DFT results

At the PET-MAD-S 1.6 (machine-learned potential) level, Ba$_3$WS$_6$ (Fm$\bar{3}$m) (at 6 GPa) shows an average volume per atom of 26.5 Å^3/atom.